a-InGaZnO$_{4}$ model prepared by cooling at 270 K/ps, Zn atom (bonded to 4 O; 3.72 Å from the defect) at an O vacancy (charge 0; the missing O was bonded to 1 In, 1 Ga and 2 Zn; nearest metals Ga at 1.5 Å, In at 1.9 Å, Zn at 2.2 Å, Zn at 2.5 Å and In at 3.5 Å)
functional: r²SCAN
remark: not checked against measurements; a learned potential made the glass; with the core hole its sign may differ
initial-state contribution to the Zn 1s binding energy shift from the average over Zn atoms in the defect-free film: 0.25 eV
change in the atom's initial-state Zn 1s binding energy on introducing the defect: 0.08 eV